When ScGa3 in P63/mmc is calculated with r2SCAN, the interband ε2 at 0.5 eV is 47, the interband ε2 at 0.75 eV is 46, the interband ε2 at 1 eV is 46, the interband ε2 at 1.25 eV is 56, the interband ε2 at 1.5 eV is 43 and the interband ε2 at 2 eV is 38. We ran r2SCAN on hexagonal La3Mg3Pd2Au in P-62m and found that its interband ε2 at 3 eV is 8.7 and its interband ε2 at 5 eV is 5.2. When orthorhombic Pr2Ga in Pnma is calculated with r2SCAN, the interband ε2 at 0.5 eV is 48, the interband ε2 at 0.75 eV is 42, the interband ε2 at 1 eV is 44, the interband ε2 at 1.25 eV is 32, the interband ε2 at 1.5 eV is 28 and the interband ε2 at 2 eV is 24. We ran r2SCAN on monoclinic CuAg2Zn8 in C2/m and found that its interband ε2 at 0.5 eV is 69, its interband ε2 at 0.75 eV is 46, its interband ε2 at 1 eV is 35, its interband ε2 at 1.25 eV is 36, its interband ε2 at 1.5 eV is 32 and its interband ε2 at 2 eV is 20. When monoclinic LaMoB3 in P21/m is calculated with r2SCAN, the interband ε2 at 3 eV is 16 and the interband ε2 at 5 eV is 10. When Y6Au2Se3S in C2/m is calculated with r2SCAN, the interband ε2 at 0.5 eV is 42, the interband ε2 at 0.75 eV is 27, the interband ε2 at 1 eV is 20, the interband ε2 at 1.25 eV is 16, the interband ε2 at 1.5 eV is 14 and the interband ε2 at 2 eV is 9.0. When orthorhombic La3Au2Ga9 in Immm is calculated with r2SCAN, the interband ε2 at 3 eV is 16 and the interband ε2 at 5 eV is 7.3. We ran r2SCAN on orthorhombic YIrZn2 in Pnma and found that its interband ε2 at 3 eV is 14 and its interband ε2 at 5 eV is 8.2.